First-principles data

- In₂Al₃AsSb₄ (space group R3m): r²SCAN (remark: doubtful: the gap is so narrow that the bands may be inverted) hole effective mass (harmonic mean over directions) 0.121 m₀
- In2Ga2Al3P7 (space group R3m): GGA-PBEsol hole effective mass (harmonic mean over directions) 0.293 m₀, Voigt–Reuss–Hill shear modulus 42.49 GPa, Hill Young's modulus E_H 108.1 GPa, single-crystal elastic constant C11 142.3 GPa, single-crystal elastic constant C12 50.17 GPa
- Na₂LaBiTe₂S₂ (space group P2/m): r²SCAN (remark: doubtful: two programs disagree under PBEsol) hole effective mass (harmonic mean over directions) 0.526 m₀
- SrSbBiO₆ (space group P312): LAK hole effective mass (harmonic mean over directions) 3.786 m₀
- CaNb₂O₆ (space group C2/m): LDA hole effective mass (harmonic mean over directions) 1.321 m₀
- Pb₃SnSeTe₃ (space group P4/mmm): GAM (remark: doubtful: the gap is so narrow that the bands may be inverted) hole effective mass (harmonic mean over directions) 0.143 m₀
- Rb₂Li₂PbO₄ (space group C2/m): GGA-PBEsol hole effective mass (harmonic mean over directions) 2.077 m₀, Voigt–Reuss–Hill shear modulus 32.30 GPa, Hill Young's modulus E_H 82.53 GPa, polycrystalline Poisson's ratio ν (Hill average) 0.277, longitudinal sound speed in the polycrystalline material 4.222 km/s
- GaPOS₃ (space group P1): r2SCAN+rVV10 (remark: doubtful) hole effective mass (harmonic mean over directions) 1.204 m₀
- Rb2SnCl6 (space group P-3m1): r2SCAN-L (remark: doubtful) hole effective mass (harmonic mean over directions) 1.702 m₀
- KYSSe (space group R3m): TASK hole effective mass (harmonic mean over directions) 0.657 m₀
- Cd₂MgS₂Te (space group I4̄m2): GGA-PBEsol (remark: doubtful) hole effective mass (harmonic mean over directions) 0.308 m₀
- BiSbV₂O₈ (space group P2): AK13 (remark: doubtful) hole effective mass (harmonic mean over directions) 1.725 m₀
- Mg3BeN2O (space group P4/mmm): LDA (remark: doubtful) hole effective mass (harmonic mean over directions) 1.207 m₀
- Rb₂Li₂SeTe (space group P4mm): HSE (remark: doubtful) hole effective mass (harmonic mean over directions) 0.845 m₀
- K₂SrMgBi₂ (space group P4̄m2): GGA-PBEsol (remark: doubtful) hole effective mass (harmonic mean over directions) 1.604 m₀
- NaLaSeS (space group C2/m): r²SCAN hole effective mass (harmonic mean over directions) 0.861 m₀, maximum zone-centre phonon frequency ω_max of the modelled cell 230.0 1/cm, formation energy referenced to the R3̄m phases of NaLaSe₂ and NaLaS₂ 5.726 meV/atom